First-principles data

crystal  symmetry  functional  E_form [eV atom⁻¹]
ordered Mg0.5Zn0.5SiO3  No. 23  SevenNet-0 (machine-learned potential)  -2.55
Bi7SbSe12  No. 6  PET-OMat-S+D3(BJ) (machine-learned potential)  -0.37